Simulation summary

We ran DFT (r2SCAN) on monoclinic 6H-perovskite Ba3CaIr2O9 and found that its calculated band gap with spin-orbit coupling is 0.00 eV.
We ran DFT (r2SCAN) on Ti9SnO20 [C2/m] and found that its calculated band gap with spin-orbit coupling is 2.27 eV.